First-principles data

## KLaTi2O6 [Amm2], uniaxially strained by +2% along [001]
HSE06 results
computed bandgap: 3.7 eV

## zinc-blende BP, biaxially strained by +1.5% in the (001) plane
MACE-MPA-0 (machine-learned potential) results
strain energy Es: 3.206 meV atom⁻¹
mean biaxial stress (tension positive): 2.941 GPa

## L21 MnCo2Ga
PW91 results
average DOS within approximately ±0.2 eV of the Fermi level: 0.541 states/eV per atom
⟨vF⟩: 1.956 10⁵ m/s
spin polarisation near the Fermi level: 75.52 %
max. atomic spin moment ms: 2.623 μ_B
expt.: ordered moment = 3 μB (L21, for Mn)

## ThCoSn4 [Cmcm]
PET-OMat-S (machine-learned potential) results
remark: doubtful: it relaxed to a cell whose proportions differ from the given one's by over 8%
enthalpy of formation: -0.3 eV per atom

## InGaNSb [P3m1], biaxially strained by +1% in the (0001) plane
PBE results
average DOS within approximately ±0.2 eV of the Fermi level: 0.194 states/eV per atom
strain energy Es: 1.576 meV atom⁻¹
mean biaxial stress (tension positive): 1.199 GPa

## MgZn3S4 [P3m1], +1.5% biaxial strain in the (0001) plane, other dimensions held
PBEsol results
minimum optical phonon frequency ω_min at the Γ point (imaginary modes negative): 52.32 cm^-1

## ordered Cd0.2Zn0.8S [R3m], biaxially strained by -2.4% in the (0001) plane
PBEsol results
a-axis length: 3.751 angstrom
lattice constant c: 48.34 angstrom
ρ_calc: 4.520 g/cc
average nearest-neighbour interatomic distance: 2.322 angstrom
shortest Cd–neighbor distance in the first coordination shell: 2.458 angstrom
maximum distance from Cd to its first-shell neighbors: 2.494 angstrom

## BiAlO3 [R3m], biaxially strained by -2.4% in the (0001) plane
revTPSS results
strain energy Es: 16.96 meV atom⁻¹
mean biaxial stress (tension positive): -10.46 GPa

## PbTe [Fm-3m]
LDA results
CBM effective mass: 0.12 m₀
expt.: electron mass = 0.22 m_e (mean value)

## ordered Si0.5Ge0.5 [P-3m1]
GFN1-xTB (tight binding) results
V/N: 23 Å^3/atom

## HfSSe [P2/m]
PBE+D3(BJ) results
minimum optical phonon frequency ω_min at the Γ point (imaginary modes negative): 58.84 cm^-1

## ordered GeSe0.75Te0.25 [Pm], biaxially strained by -1.2% in the (001) plane
GW (G0W0@PBE) results
computed bandgap: 0.6 eV